Simulation summary

crystal; space group; case; method; speed of sound (longitudinal, polycrystalline) [km/s]; shear sound speed (polycrystalline) [km/s]; Debye characteristic temperature from elastic data [K]
TaV2CN2; Cm; -; DFT (PBEsol); 8.013; 4.688; 733.3
pyrite-type RuS2; Pa-3; at 9 GPa; PET-OMAD-S (machine-learned potential); 7.766; 4.461; 614.6